DFT results

crystal  space group  case  functional  minimum effective mass of holes over all directions at the HSE06 level [m_e]  largest principal hole effective mass (HSE06) [m_e]  assured DOS mass m_d* for holes from HSE06 [m_e]  hole Fermi surface complexity factor (HSE06)  assured N_v*K* for holes (HSE06)  minimum vertical separation between the two highest valence bands near the VBM (HSE06) [eV]
ZnInAl4As5Te  Pmc21, #26  carriers: holes  HSE06  0.38  1.12  0.47  0.8  0.8  0.07
CdBeS2  Pna21, #33  carriers: holes  HSE06  0.65  1.68  1.06  1.1  1.1  0.03
HgCdAl4Te8  C2, #5  carriers: holes  HSE06  0.40  0.70  0.40  0.8  0.8  0.12
monoclinic thallium indium disulfide  -  carriers: holes  HSE06  0.22  0.78  0.47  1.2  1.2  0.56
Mg2ZnBeTe4  Pmn21  carriers: holes  HSE06  0.34  1.16  0.59  0.9  0.9  0.05
ordered BeTe0.5Se0.5  Pna21, #33  carriers: holes  HSE06  0.41  1.02  0.49  0.9  0.9  0.10
As2Se3  P21/c  carriers: holes  HSE06  0.27  1.72  1.49  4.2  4.2  0.26
CdAl2Te4  I-42m, #121  carriers: holes  HSE06  0.46  0.81  0.45  0.8  0.8  0.13
RaIn2Te4  Cccm  carriers: holes  HSE06  0.31  1.45  0.53  1.0  1.0  0.13
AgZnAlTe3  C2221, #20  carriers: holes  HSE06  0.45  0.61  0.45  0.8  0.8  0.05
MgBeTe2  Pna21  carriers: holes  HSE06  0.42  1.01  0.59  0.9  0.9  0.03
Cd2BeTe3  Cmc21, #36  carriers: holes  HSE06  0.33  0.96  0.44  0.9  0.9  0.06